Calculated properties

Q: What does r2SCAN give for ordered InP₀.₈Sb₀.₂ (space group Cm) (uniaxial [100] strain of +1%) (remark: without LO-TO splitting)?
A: The ω_max(Γ) is 326 cm^-1.

Q: What does r2SCAN give for Hf2Ni2Sn (space group Cmmm) (remark: without LO-TO splitting)?
A: The ω_max(Γ) is 261 cm^-1.

Q: What does PET-OMat-S (machine-learned potential) give for TiCoPdGa (space group I-4m2) (at 4 GPa) (remark: without LO-TO splitting)?
A: The ω_max(Γ) is 278 cm^-1.

Q: What does vdW-DF-C09 give for MgTi₂O₄ (space group Fd3̄m) (uniaxial [001] strain of +2%) (remark: without LO-TO splitting)?
A: The ω_max(Γ) is 644 cm^-1.

Task: estimate the HSE06 result for CuAuGaBO4 (space group I-4) (remark: without LO-TO splitting).
Answer: ω_max(Γ) 875 cm^-1

Task: estimate the PBEsol result for K2SnTeO6 (space group R3) (remark: without LO-TO splitting).
Answer: ω_max(Γ) 646 cm^-1

Q: What does r2SCAN give for Al₂B₃N₅ (space group R3m) (-2.25% equibiaxial strain in (0001)) (remark: without LO-TO splitting)?
A: The ω_max(Γ) is 1241 cm^-1.

Q: What does PBEsol give for RbLiTlSb (space group R3m) (remark: without LO-TO splitting)?
A: The ω_max(Γ) is 348 cm^-1.